Ca2AlBiO6 (I4/m) by SevenNet-0 (machine-learned potential) => E_form -2.25 eV atom⁻¹
Ag3Sr (Pnma, No. 62) by DFT (PBEsol) => E_form -0.20 eV atom⁻¹
Ca2Al3Ga5 (Pm) by r2SCAN+SOC => E_form -0.38 eV atom⁻¹
HgSiSe (P21/m, No. 11) by DFT-LDA (remark: doubtful: it includes the strain energy of another functional's geometry) => E_form -0.02 eV atom⁻¹
Zn2Ag2Cd3P4 (P-3m1, No. 164) by DFT (PBEsol) => E_form 0.09 eV atom⁻¹
Hg2PbSTe2 (Imm2, No. 44) by r2SCAN meta-GGA => E_form -0.21 eV atom⁻¹
Cr3BaO4 (Cmmm, No. 65) by r2SCAN meta-GGA (remark: not the ground state) => E_form -2.09 eV atom⁻¹
CdAuLaAs2 (P3m1, No. 156) by DFT (PBEsol) => E_form -0.69 eV atom⁻¹
PbCaK2I6 (Fm-3m, No. 225) by DFT-LDA (remark: doubtful: it includes the strain energy of another functional's geometry) => E_form -1.53 eV atom⁻¹
GaZr6Si (P-6m2, No. 187) by SCAN (remark: doubtful: it includes the strain energy of another functional's geometry) => E_form -0.37 eV atom⁻¹
Pd5CoSi3 (I-4m2, No. 119) by r2SCAN meta-GGA => E_form -0.54 eV atom⁻¹
Pb2CoIr (P4/mmm, No. 123) by MACE-MPA-0 (machine-learned potential) => E_form 0.57 eV atom⁻¹
Y2Au5P2 (P4/mmm) by TM (remark: doubtful: it includes the strain energy of another functional's geometry) => E_form -0.47 eV atom⁻¹
HfMg4SiO8 (P3m1, No. 156) by r2SCAN meta-GGA => E_form -3.08 eV atom⁻¹
AlGaNi2Sr (I-4m2, No. 119) by r2SCAN+rVV10 (remark: doubtful: it includes the strain energy of another functional's geometry) => E_form -0.32 eV atom⁻¹
Pb3S2Te (P-3m1, No. 164), P-3m1 ordering, 17% unlike pairs by r2SCAN meta-GGA => E_form -0.60 eV atom⁻¹
Pd3AgNb6 (Amm2, No. 38) by r2SCAN meta-GGA => E_form -0.17 eV atom⁻¹
B20 MnGe by DFT (PBEsol) => E_form -0.19 eV atom⁻¹
Tl2GaFe3 (P4/mmm, No. 123) by DFT (PBEsol) => E_form 0.41 eV atom⁻¹
LuHBrI (P-3m1), P-3m1 order with 15% unlike pairs by rev-vdW-DF2 => E_form -1.50 eV atom⁻¹
Sn2ZnIn2Mg (Ibam, No. 72) by r2SCAN+D3(BJ) => E_form 0.01 eV atom⁻¹
Bi2SnMg (Pmmn, No. 59) by MACE-MPA-0 (machine-learned potential) => E_form -0.03 eV atom⁻¹
Pt4Mg2B (Cmmm, No. 65) by MS-PBEl (remark: doubtful: it includes the strain energy of another functional's geometry) => E_form -0.61 eV atom⁻¹
AuIrMnV (Pmmm, No. 47) by DFT (PBEsol) (remark: doubtful) => E_form -0.17 eV atom⁻¹